Simulation summary

crystal, symmetry, method, result
Y6SbP2Se3, C2/m, DFT-r2SCAN, density of states at the Fermi energy including spin-orbit interaction 0.31 per eV per atom
Pt4Ir5, "I4/mmm, #139", DFT-r2SCAN, density of states at the Fermi energy including spin-orbit interaction 1.26 per eV per atom; cohesion energy calculated with SO coupling 5.75 eV per atom
Au5YCa4, "P4/mmm, #123", DFT-r2SCAN, density of states at the Fermi energy including spin-orbit interaction 0.60 per eV per atom
IrTiSr, "P4/nmm, #129", DFT-r2SCAN, density of states at the Fermi energy including spin-orbit interaction 1.03 per eV per atom
BiPtZr6, "Pm-3, #200", DFT-r2SCAN, density of states at the Fermi energy including spin-orbit interaction 0.53 per eV per atom
Sn2Al2SrBa2, "Immm, #71", DFT-r2SCAN, density of states at the Fermi energy including spin-orbit interaction 0.32 per eV per atom
AlCu2PtSc4, "R-3m, #166", DFT-r2SCAN, density of states at the Fermi energy including spin-orbit interaction 0.70 per eV per atom; cohesion energy calculated with SO coupling 4.69 eV per atom
AlGaIrCo, "P4mm, #99", DFT-r2SCAN, density of states at the Fermi energy including spin-orbit interaction 0.23 per eV per atom